DFT results

crystal  space group  method  result
monoclinic Ni₂PtP₆  No. 14  r2SCAN meta-GGA  magnetic moment 0.00 μ_B/atom
VF2  P42/mnm  r²SCAN+rVV10  magnetic moment 0.00 μ_B/atom
orthorhombic ScVF₆  No. 74  r²SCAN+U  formation energy -3.71 eV/atom
K2LiFeH6  Fm-3m  r2SCAN meta-GGA  cell volume per atom 11.4 A^3/atom